Simulation summary

Task: estimate the DFT-r2SCAN result for a (100) slab of Pd2TiO6 (No. 65).
Answer: surface energy 1.1 J/m2

Q: What does DFT-r2SCAN give for a (100) slab of NbWO4 (No. 4)?
A: The surface energy is 1.4 J/m2.

Task: estimate the DFT-r2SCAN result for a (10-10) slab of Co6GaGe (No. 187).
Answer: surface energy 1.3 J/m2

Q: What does r²SCAN+rVV10 give for a (103) slab of In2Ge2Te (No. 141)?
A: The surface energy is 0.7 J/m2.

Q: What does r²SCAN+rVV10 give for the (021) surface of CaY2S4 (Cmmm)?
A: The surface energy is 0.6 J/m2.

Task: estimate the DFT-r2SCAN result for a (100) slab of BaB6 (No. 221).
Answer: surface energy 2.5 J/m2

Task: estimate the DFT-r2SCAN result for the (101) surface of LaCoSi2 (Cmcm).
Answer: surface energy 1.3 J/m2

Q: What does DFT-r2SCAN give for a (100) slab of TmFePd6 (No. 123)?
A: The surface energy is 1.8 J/m2.

Q: What does DFT-r2SCAN give for the (112) surface of Li2Ca2NdYF12 (P1)?
A: The surface energy is 0.8 J/m2.

Q: What does DFT-r2SCAN give for a (100) slab of YBe4Al (No. 216)?
A: The surface energy is 0.8 J/m2.

Q: What does r²SCAN+rVV10 give for a (001) slab of AgAs3 (No. 122)?
A: The surface energy is 0.5 J/m2.

Q: What does r²SCAN+rVV10 give for a (221) slab of BaSe2S (No. 35)?
A: The surface energy is 0.6 J/m2.

Task: estimate the DFT-r2SCAN result for the (010) surface of Sm2MoMn3Ge4 (C222).
Answer: surface energy 1.4 J/m2

Task: estimate the r²SCAN+U result for the (001) surface of Sr3LaMo3O12 (P-1).
Answer: surface energy 0.6 J/m2

Task: estimate the r²SCAN+rVV10 result for a (311) slab of Na2VCoH6 (No. 225).
Answer: surface energy 1.0 J/m2

Q: What does DFT-r2SCAN give for the (11-20) surface of Sc2Au4ZnAl (P-3m1)?
A: The surface energy is 1.4 J/m2.